polar orthorhombic (Pca21) ZrO2 with Mg on 6.25% of the cation sites and Mo on 6.25% of the cation sites (stress-free, one quasi-random Zr28Mg2Mo2O64 cell, single domain, axis 1 the long one and 3 along the polarization as counted from fluorite) was studied in r2SCAN+rVV10 (remark: not checked against measurements), where its piezoelectric constant d33 equals -3.0 pm/V, its piezoelectric constant d31 equals -6.6 pm/V, its piezoelectric constant d32 equals -3.1 pm/V, its piezoelectric constant d15 equals -4.8 pm/V, its piezoelectric constant d24 equals 9.9 pm/V and its piezoelectric constant d33,f of a clamped film (along c) equals -5.54 pm/V.
W on Al's site in wurtzite AlN (space group P63mc) (charge +1, spin 1, about C3v symmetry, nucleus: W with 5 N at 1.97 to 2.72 Å, part of the defect and with the most spin) was studied in DD-PBE0 on HSE06 geometries (remark: transition-metal guests' couplings missed their lab check; much of the isotropic part may be the PAW potential's error; the PAW potential made test molecules' isotropic parts too large; the orbital term is left out, and may be large; the isotropic part lacks core polarization), where its isotropic ¹⁸³W hyperfine coupling a equals -152 MHz.
Within harmonic transition-state theory on RPBE//rev-vdW-DF2, the reaction CH2C(CH2)NC* → CH2CCH2* + CN* on Ni-terminated δ-Ni2Si(100) (axes b < a < c) precovered with 7.6 Si per nm² (A = 1.05 nm²) (remark: the barrier may be too high, as the path starts above the reactants' lowest state) is found to have a log10 of the forward rate constant in s⁻¹ (200 °C) of 0.8, a log10 of the forward rate constant in s⁻¹ (300 °C) of 3.1, a log10 of the forward rate constant in s⁻¹ (400 °C) of 4.7 and a log10 of the backward rate constant in s⁻¹ (300 °C, per site at unit coverages) of 4.0.
gaseous BH(CO) (name: carbonylhydridoboron) was studied in binary-encounter-Bethe (BEB) theory on G0W0 levels//ωB97X-D3(BJ) (remark: not checked against measurements), where its electron energy at the peak of the ionization cross section equals 80 eV.
The band of the antisymmetric deformation of CH3 bonded to Si (4 modes per cell) at the reacting site before the step O-H* + O-SiMe2(NMe2)* → (O)2SiMe2* + HNMe2 (earlier: SiMe2(NMe2)2 binds at O-H and loses NMe2 as HNMe2) on amorphous InGaZnO4 with a surface OH density of 6.9 nm⁻² (simulation cell of 1.2 nm²) was studied in r2SCAN+rVV10 (remark: not checked against measurements; one small patch, and a learned potential made the glass), where its infrared intensity (per cell, field normal to the surface) equals 0.4 km/mol.
The reaction Ga* + 3 F* + 3 Hdmae(g) → Ga vacancy + Ga(dmae)3(g) + 3 HF(g) (dmae = 2-dimethylaminoethoxide) at a top Ga atom (originally bonded to 3 F and 2 O) on β-Ga2O3(010) slab with a fluorinated surface holding 11.6 F per nm² (cell area 1.37 nm²) was studied in RPBE//r2SCAN+rVV10 (remark: r2SCAN+rVV10 missed its lab check on which materials etch; the surface is metastable, as it has a lower form), where its overall reaction energy per atom removed equals 2.73 eV.
A Ga atom (bonded to 4 O at 1.80 to 1.97 Å) in amorphous Ga-Zn oxide (Ga:Zn = 5:1) (defect-free, quenched sample 7) was studied in r2SCAN (remark: such values missed their lab check; a learned potential made the glass), where its quadrupole coupling C_Q of ⁷¹Ga equals 23.7 MHz and its field-gradient asymmetry η equals 0.15.
the splitting of adsorbed WCl6 into adsorbed WCl5 and one Cl adatom on the Si-terminated (112) face of tetragonal WSi2 precovered with chlorine at an areal density of 6.4 atoms/nm² (A = 1.24 nm²) was studied in rev-vdW-DF2 (remark: this method missed its lab check on clean surfaces' barriers; the surface itself rearranges; it may split as it lands; a ligand has nearly left the adsorbed molecule; the layer has a lower arrangement that the search missed; the barrier may be too high, as the path starts above the reactants' lowest state; the layer rearranges into a higher form than its reference, and a lower one may exist; may include a further rebuilding of the surface), where its activation barrier from the adsorbed reactant equals 0.36 eV.
Within r2SCAN+rVV10, initially bare Al(100), after adsorbing 6.3 Br per nm² (1.27 nm² cell) (remark: a rebuilt layer, which a real surface needn't reach; from a provisional projection) is found to have a mean ICOHP of the intact back bonds to Al before the modification (lifted surface Al bonded to 1 Br of the added atoms) of -2.58 eV and a mean ICOHP of the intact back bonds to Al after the modification (lifted surface Al bonded to 1 Br of the added atoms) of -2.70 eV.
The ligand transfer F* + Ga(CH3)3 → CH3* + GaF(CH3)2, which hands CH3 to a top Al atom (originally bonded to 4 F and 2 O) on non-crystalline AlOF (cell area 1.39 nm²) was studied in ωB97M-V//r2SCAN+rVV10 (remark: r2SCAN+rVV10 missed its lab check on barriers; a higher saddle may lie on the way; a lower path may exist; a more strongly bound state lies off this path; one site of one small amorphous model; the barrier may be largely the molecule's release from another site; the ligand ends on another atom; the starting site has a lower form), where its overall barrier (largest rise from any state to a later one, desorption included) equals 1.81 eV.
Within r2SCAN, Cl lattice diffusion in face-centred cubic Ag (remark: this method missed its lab check) is found to have an energy of the substitutional Cl above the most stable state of Cl there of 0.00 eV, an energy of the pair of substitutional Cl and a vacancy on Ag sites above the most stable state of Cl there of 0.43 eV and an energy of the Cl interstitial or interstitialcy above the most stable state of Cl there of 2.04 eV.
An In atom (neighbours O at 2.04, 2.07, 2.11 and 2.21 Å; H at 1.85 Å; nearest metal Ga at 3.16 Å; 1.85 Å from the defect) at an O vacancy holding two H (charge 0; as two H on metals; the missing O was bonded to 1 In and 2 Ga; nearest metals Ga at 2.0 Å, In at 2.1 Å, Ga at 2.5 Å, In at 3.0 Å and Ga at 3.4 Å) in a-InGaZnO (In:Ga:Zn = 2:3:1) was studied in r2SCAN ΔSCF (remark: not checked against measurements; a learned potential made the glass), where its core-level In 3d binding-energy shift (relative to its element's mean in the defect-free film) equals -0.16 eV.